When Hf2Sn3O10 in Cmmm (on the lattice of Ti2Sn3O10) is calculated with PBE, the nearest-neighbor distance averaged over all atoms is 2.039 angstrom and the ⟨d⟩ from the Hf site to its 6 NNs is 2.054 angstrom.
When alpha-lithium aluminate (fixed LiNiO2 cell) is calculated with PBE, the nearest-neighbor distance averaged over all atoms is 2.003 angstrom and the ⟨d⟩ from the Al site to its 6 NNs is 1.955 angstrom.
When GeSc2Se2Te2 in #25 ((010) biaxial strain, ε_∥ = +1.5%, ε_⊥ = 0) is calculated with PBE, the nearest-neighbor distance averaged over all atoms is 2.769 angstrom, the shortest Te nearest-neighbour distance is 2.815 angstrom and the maximum first-shell bond length around tellurium is 3.011 angstrom.
We ran PBE on AgZn in Pm-3m (on the lattice of CuZn) and found that its nearest-neighbor distance averaged over all atoms is 2.571 angstrom and its ⟨d⟩ from the Ag site to its 8 NNs is 2.571 angstrom.
When copper cobalt tin selenide in #42 (+3% strain along the [001] axis, no transverse cell relaxation) is calculated with PBEsol, the nearest-neighbor distance averaged over all atoms is 2.394 angstrom, the shortest Sn nearest-neighbour distance is 2.653 angstrom and the maximum first-shell bond length around tin is 2.655 angstrom.
When Mn6PtNiN2 in P4/mmm (+2.4% biaxial strain in the (001) plane, other dimensions held) is calculated with LDA, the nearest-neighbor distance averaged over all atoms is 2.003 angstrom, the shortest N nearest-neighbour distance is 1.814 angstrom and the maximum first-shell bond length around nitrogen is 1.876 angstrom.
When ScInGa2O6 in #164 ([0001]–[1-100] shear strain: +4.5%) is calculated with PBE, the nearest-neighbor distance averaged over all atoms is 2.001 angstrom, the shortest O nearest-neighbour distance is 1.933 angstrom and the maximum first-shell bond length around oxygen is 2.247 angstrom.
When HfTiGe2 in #65 (+3% strain along the [010] axis, no transverse cell relaxation) is calculated with PBE, the nearest-neighbor distance averaged over all atoms is 2.665 angstrom, the shortest Hf nearest-neighbour distance is 2.759 angstrom and the maximum first-shell bond length around hafnium is 3.193 angstrom.
When CoNi4Si10 in #166 (+2% strain along the [0001] axis, no transverse cell relaxation) is calculated with PBEsol, the nearest-neighbor distance averaged over all atoms is 2.320 angstrom, the shortest Si nearest-neighbour distance is 2.291 angstrom and the maximum first-shell bond length around silicon is 2.677 angstrom.
We ran PBE+D3(BJ) on InGaSeTe in #156 ([11-20]–[1-100] shear strain: +3.6%) and found that its nearest-neighbor distance averaged over all atoms is 2.631 angstrom, its shortest Ga nearest-neighbour distance is 2.455 angstrom and its maximum first-shell bond length around gallium is 2.688 angstrom.
When fcc palladium is calculated with r²SCAN, the nearest-neighbor distance averaged over all atoms is 2.767 angstrom, the a-axis lattice constant is 3.913 angstrom and the ⟨d⟩ from the Pd site to its 12 NNs is 2.767 angstrom. When it is measured, a = 3.89 Å (fcc).
When an atomically thin sheet of tin diselenide is calculated with PBEsol, the nearest-neighbor distance averaged over all atoms is 2.710 angstrom, the distance between the outermost atomic planes is 3.180 angstrom, the a-axis lattice constant is 3.801 angstrom and the ⟨d⟩ from the Sn site to its 6 NNs is 2.710 angstrom.